DFT results

compound & case & method & remark & result \\
\hline
α-cristobalite SiO2(101) with 4.9 single silanols per nm² & etch step (*O)Si(OH)3 + HF(g) → *OH + SiF(OH)3(g) (HF breaking the last Si-O back bond; once the site has reacted with 2 H2O), 1.63 nm² cell & HSE06-D3(BJ)//r2SCAN+rVV10 with a CCSD(T) cluster correction & r2SCAN+rVV10 missed its lab check on barriers & activation energy from the adsorbed state 1.71 eV; transition-state energy relative to the separated reactants 1.02 eV; reverse barrier from the adsorbed products 1.80 eV \\
2×1-reconstructed Si(100) with both atoms of each dimer terminated by one H apiece & reaction B2H6 → B2H5* + H* (opening one of the surface's Si-Si bonds), slab cell with a surface area of 1.18 nm² & ωB97M-V//r2SCAN+rVV10 & r2SCAN+rVV10 missed its lab check on barriers; a lower path may exist & activation barrier from the adsorbed state 3.41 eV; transition-state energy relative to the separated reactants 3.15 eV \\
bare monoclinic HfO2(001) & etch step SF6(g) → 2 F (each on 2 Hf) + SF4 (on 1 O) (SF6 breaking its S-F bond), 1.06 nm² cell & RPBE//r2SCAN+rVV10 & not checked against measurements; the surface is metastable, as it has a lower form & activation energy from the adsorbed state 0.87 eV; transition-state energy relative to the separated reactants 1.27 eV; reverse barrier 3.48 eV; effective barrier, defined as the largest rise from any state to a later state 1.27 eV \\
bare Cu(100) & reaction aniline → C6H6N* + H* (by C-H scission), 1.01 nm² cell & rev-vdW-DF2//r2SCAN+rVV10 & r2SCAN+rVV10 missed its lab check on barriers & activation barrier from the adsorbed state 1.31 eV; transition-state energy relative to the separated reactants 0.38 eV \\